Computed values

crystal; case; theory; remark; log10 of the rate constant of the reaction from the adsorbed state in s⁻¹ (250 °C)
a-SiO2 slab with 4.1 surface OH per nm²; "reaction O-[C4H12NSi]* + Ru(EtCp)2 → O-Ru(EtCp)* + [C4H12NSi]EtCp (Ru(EtCp)2 = bis(ethylcyclopentadienyl)ruthenium) at a full inhibitor layer of bis(dimethylamino)dimethylsilane (bound by SiMe2(NMe2)2 + H* → SiC4H12N* + C2H7N; 2.1 per nm²), less one molecule per cell,, 10 Pa gas pressure, 1.45 nm² cell"; transition-state theory on HSE06-D3(BJ)//r2SCAN+rVV10; "not checked against measurements; a higher saddle may lie on the way; an unconfirmed saddle; one patch of a glass that a learned potential made; the reference layer relaxed to a lower form; the slab has a lower form; with estimated vibrations"; -30.3